Computed values

Q: What does DFT-r2SCAN give for sodalite-type Na4Ga3Ge3O12(BH4)?
A: The H–B nearest-neighbor distance is 1.22 angstrom, the Ge–O nearest-neighbor distance is 1.75 angstrom, the Ga–O nearest-neighbor distance is 1.83 angstrom and the Na–O nearest-neighbor distance is 2.29 angstrom.

Task: estimate the r2SCAN+rVV10 result for C12H12N2O3S (P-1).
Answer: C–H nearest-neighbor distance 1.08 angstrom, O–N nearest-neighbor distance 1.22 angstrom, C–N nearest-neighbor distance 1.29 angstrom, first-neighbor distance r(C–C) 1.36 angstrom, C–O nearest-neighbor distance 1.36 angstrom and C–S nearest-neighbor distance 1.74 angstrom

Task: estimate the DFT-r2SCAN result for Fe13Ga9 (C2/m).
Answer: Fe–Ga nearest-neighbor distance 2.43 angstrom and first-neighbor distance r(Fe–Fe) 2.50 angstrom

Q: What does DFT-r2SCAN give for the tantalum copper phosphide Ta4CuP (P4/mcc)?
A: The first-neighbor distance r(Cu–Cu) is 2.51 angstrom, the first-neighbor distance r(P–P) is 2.51 angstrom and the Ta–P nearest-neighbor distance is 2.59 angstrom.

Task: estimate the r2SCAN+rVV10 result for RbNd2CuSeS3 (Cmcm).
Answer: Cu–S nearest-neighbor distance 2.33 angstrom, Cu–Se nearest-neighbor distance 2.48 angstrom, Nd–S nearest-neighbor distance 2.81 angstrom and Rb–Se nearest-neighbor distance 3.29 angstrom

Task: estimate the DFT-r2SCAN result for the scandium cobalt silicide ScCo3Si7 (R-3c).
Answer: Co–Si nearest-neighbor distance 2.29 angstrom and Sc–Co nearest-neighbor distance 2.89 angstrom

Task: estimate the r2SCAN+U result for Ni3TeO8 (P2).
Answer: Ni–O nearest-neighbor distance 1.89 angstrom and Te–O nearest-neighbor distance 1.91 angstrom

Task: estimate the r2SCAN+rVV10 result for C2H8I3NSn (Pna2_1).
Answer: N–H nearest-neighbor distance 1.03 angstrom, H–C nearest-neighbor distance 1.09 angstrom, H–I nearest-neighbor distance 2.91 angstrom and Sn–I nearest-neighbor distance 3.01 angstrom

Task: estimate the DFT-r2SCAN result for the magnesium ruthenium gallium boride Mg2Ru5GaB2 (Pmc2_1).
Answer: Ru–B nearest-neighbor distance 2.12 angstrom, Mg–B nearest-neighbor distance 2.55 angstrom and Ru–Ga nearest-neighbor distance 2.56 angstrom

Task: estimate the r2SCAN+rVV10 result for RbSnPS4 (P2_1/m).
Answer: P–S nearest-neighbor distance 2.02 angstrom, Sn–S nearest-neighbor distance 2.70 angstrom and Rb–S nearest-neighbor distance 3.32 angstrom

Q: What does DFT-r2SCAN give for Hf2MnPt9 intermetallic (P4/mmm)?
A: The Hf–Pt nearest-neighbor distance is 2.78 angstrom, the Mn–Pt nearest-neighbor distance is 2.79 angstrom and the first-neighbor distance r(Pt–Pt) is 2.79 angstrom.

Q: What does DFT-r2SCAN give for Pt7AlSi2 (I4/mmm)?
A: The Pt–Si nearest-neighbor distance is 2.43 angstrom, the Pt–Al nearest-neighbor distance is 2.78 angstrom and the first-neighbor distance r(Pt–Pt) is 2.78 angstrom.

Task: estimate the r2SCAN+U result for Li2CuCo(PO4)2 (P2_1/m).
Answer: P–O nearest-neighbor distance 1.52 angstrom, Cu–O nearest-neighbor distance 1.94 angstrom, Co–O nearest-neighbor distance 2.05 angstrom and Li–O nearest-neighbor distance 2.10 angstrom

Task: estimate the DFT-r2SCAN result for HfTaNb intermetallic (I4mm).
Answer: Ta–Nb nearest-neighbor distance 2.77 angstrom and Hf–Nb nearest-neighbor distance 3.01 angstrom

Task: estimate the DFT-r2SCAN result for La2RuIrB2N2 (P-4m2).
Answer: B–N nearest-neighbor distance 1.48 angstrom, Ir–B nearest-neighbor distance 2.24 angstrom, Ru–B nearest-neighbor distance 2.24 angstrom and La–N nearest-neighbor distance 2.52 angstrom

Q: What does r2SCAN+rVV10 give for the barium gold gallium nitride Ba2AuGaN (P2_1/m)?
A: The Ga–N nearest-neighbor distance is 1.88 angstrom, the Au–Ga nearest-neighbor distance is 2.61 angstrom and the Ba–N nearest-neighbor distance is 2.66 angstrom.